film of cubic MgCu$_2$(110) on orthorhombic MgB$_7$(010) by r2SCAN+rVV10 → shortest distance across 2.04 Å, interface dipole 0.578 eV
film of cubic Al(110) on orthorhombic Sr$_3$SiO(100) by r2SCAN+rVV10 → shortest distance across 2.44 Å, interface dipole 2.26 eV
film of orthorhombic NiSb$_2$(010) on orthorhombic BaCu$_2$Se$_2$(001) by r2SCAN+rVV10 → shortest distance across 2.46 Å, interface dipole -0.494 eV
film of cubic Cu(100) on tetragonal TaAs(001), coincidence cell 2 by r2SCAN+rVV10 → shortest distance across 2.71 Å, contact potential 0.445 eV
film of cubic Al(110) on orthorhombic RuSb$_2$(010), coincidence cell 3 by r2SCAN+rVV10 → shortest distance across 2.51 Å, interface dipole -0.435 eV
film of cubic Mo(110) on rhombohedral InGaZnO$_4$(11$\bar{2}$0) by r2SCAN+rVV10 → shortest distance across 1.95 Å, interface dipole 0.674 eV
film of cubic YAg(110) on orthorhombic LaYO$_3$(001) by r2SCAN+rVV10 → shortest distance across 2.15 Å
tetragonal YSi₂(001)/cubic Cs₂PtCl₆(110) by r2SCAN+rVV10 → shortest distance across 2.72 Å, interface dipole -0.679 eV
film of hexagonal Pm(0001) on tetragonal Pr$_2$O$_2$Te(101) by r2SCAN+rVV10 → shortest distance across 2.29 Å, interface dipole 2.14 eV
film of TiSi$_2$(021) (Cmcm) on trigonal CaI$_2$(0001) by r2SCAN+rVV10 → shortest distance across 3.55 Å, interface dipole 0.332 eV
film of cubic Al(111) on cubic BeS(100), coincidence cell 2 by r2SCAN+rVV10 → shortest distance across 2.46 Å, interface dipole -0.425 eV
film of trigonal TiTe$_2$(0001) on cubic ScAuSn(110) by r2SCAN+rVV10 → shortest distance across 2.73 Å, interface dipole 0.762 eV
film of cubic CsF(100) on tetragonal PbTiO$_3$(210) by r2SCAN+rVV10 → shortest distance across 1.92 Å, interface dipole -1.26 eV
film of orthorhombic PdSi(101) on rhombohedral KErS$_2$(10$\bar{1}$4), coincidence cell 2 by r2SCAN+rVV10 → shortest distance across 2.49 Å, interface dipole 1.40 eV
film of hexagonal Mg(10$\bar{1}$1) on orthorhombic Ag$_2$SO$_4$(011) by r2SCAN+rVV10 → shortest distance across 2.01 Å, interface dipole -0.230 eV
film of hexagonal TaB$_2$(0001) on rhombohedral La$_4$Ti$_3$O$_{12}$(0001) by r2SCAN+rVV10 → shortest distance across 2.20 Å, interface dipole 2.85 eV